DFT results

* bare (110)-oriented molybdenum surface, surface Mo atom (bonded to 10 Mo, and to Cl and Ti of the adsorbate; 0.1 Å above the adsorbate-free surface's top heavy atom; one of 3 alike) beside the adsorbed product of the step TiCl3* → TiCl2* + Cl* (earlier: TiCl4 dissociates at its bond to Cl), adsorption density 0.89 nm⁻²: r²SCAN+rVV10 (remark: the product may have lower forms) shortest bond length Mo-Mo 2.68 Å, longest bond length Mo-Mo 3.18 Å, bond length Mo-Cl (to the adsorbate) 2.60 Å, bond length Mo-Ti (to the adsorbate) 2.74 Å